| compound | space group | case | method | result |
|---|---|---|---|---|
| Mg9V10O24 | P-1 | (001) surface | r2SCAN+U | E_ad of CO on a metal(loid) cation -1.31 eV |
| WMnMg2O6 | P-1 | (011) face, on: cation | r²SCAN | E_ad of CO on a metal(loid) cation -0.56 eV |
| Mn2Na3SbO6 | C2/m | (131) face | r²SCAN | E_ad of CO on a metal(loid) cation -0.21 eV |
| V10SrO15 | Cmce | (001) face | r2SCAN+U | E_ad of CO on a metal(loid) cation -1.67 eV |
| Mn2CoLi3O6 | C2 | (131) face, on: cation | r²SCAN | E_ad of CO on a metal(loid) cation -0.78 eV; E_ad of H2O on a metal(loid) cation -0.62 eV; CO adsorption energy minus H2O adsorption energy on a metal/metalloid cation -0.16 eV |
| AlLi4SbO6 | C2 | (001) face, on: cation | r²SCAN | E_ad of CO on a metal(loid) cation -0.36 eV; E_ad of H2O on a metal(loid) cation -1.07 eV; CO adsorption energy minus H2O adsorption energy on a metal/metalloid cation 0.71 eV |
| V2TiO4 | Fd-3m | (100) face | r2SCAN+U | E_ad of CO on a metal(loid) cation -1.31 eV |
| In2Ba3O6 | I4/mmm | (001) face | r²SCAN | E_ad of CO on a metal(loid) cation -0.25 eV |
| Fe2Ge3O8 | P43212 | (100) surface, on: cation | r2SCAN+U | E_ad of CO on a metal(loid) cation -0.61 eV |
| WMnO4 | P2/c | (010) face, on: cation | r2SCAN+U | E_ad of CO on a metal(loid) cation -0.35 eV; E_ad of H2O on a metal(loid) cation -0.82 eV; CO adsorption energy minus H2O adsorption energy on a metal/metalloid cation 0.47 eV |
| V2CrLi3O6 | C2/m | (100) face | r²SCAN | E_ad of CO on a metal(loid) cation -0.85 eV |
| TcCoAs2O6 | C2/c | (100) face | r2SCAN+U | E_ad of CO on a metal(loid) cation -1.05 eV |
| WCrBa2O6 | I4/mmm | (100) face, on: cation | r2SCAN+U | E_ad of CO on a metal(loid) cation -1.00 eV |